Computed values

* tetragonal ordered CdSe₀.₈Te₀.₂ (I4̄, No. 82), (100) face, 14.6 Å thick film: GAM electron affinity 4.64 eV
* Y2SSe2 (Immm), (010) surface, 5.6 Å film: mBEEF electron affinity 3.80 eV
* h-boron nitride, freestanding sheet, 1-layer-thick film: DFT (LDA) electron affinity 1.48 eV [measured: BN (cubic, F-43m): electron affinity -0.3 eV]
* cubic lithium hexahydridoplatinate(IV) (Fm3̄m, No. 225), (111) face, 7.6 Å thick film: TASK electron affinity 2.01 eV
* monoclinic NbCa₂N₃ (C2/c, No. 15), (001) face, 7.9 Å thick film: DFT-HSE06 electron affinity 1.47 eV
* trigonal ZnCdMgSe₃ (P3m1, No. 156), (112̄0) face, 8.3 Å thick film: HISS electron affinity 3.56 eV
* trigonal Al₂BPAs₂ (P3m1, No. 156), (112̄0) face, 5.6 Å thick film: vdW-DF electron affinity 4.28 eV
* monoclinic Mn₃NaO₆ (C2/m, No. 12), (010) face, 8.4 Å thick film: DFT-r2SCAN electron affinity 4.14 eV
* Tl2HgSe2 (Pbam), (010) surface, 17.1 Å film: r2SCAN+rVV10 electron affinity 4.56 eV
* orthorhombic BaTeI (Immm, No. 71), (010) face, 13.0 Å thick film: DFT-HSE06 electron affinity 3.07 eV
* cubic CoAsTe (P2₁3, No. 198), (001) face, 11.8 Å thick film: DFT-r2SCAN electron affinity 4.61 eV
* cubic cesium borohydride (F4̄3m, No. 216), (001) face, 7.2 Å thick film: r2SCAN+D3(BJ) electron affinity 0.54 eV